Computed values

| Compound | Symmetry | Case | Functional | Strain normal to the (0001) plane [%] |
|---|---|---|---|---|
| Hg₃Zn₃SSe₅ | P3m1 | (0001) in-plane biaxial strain of +3.6% | r2SCAN | -2.588 |